Calculated properties

PtSO₄ (Ibam, no. 72) / r2SCAN+rVV10 / shear modulus μ 31.7 GPa / Young's modulus (Y) 81.7 GPa / Poisson's coefficient ν 0.29 / theoretical density 6.53 g/cm³ / bulk modulus B 37.2 GPa / universal anisotropy index A^U 8.7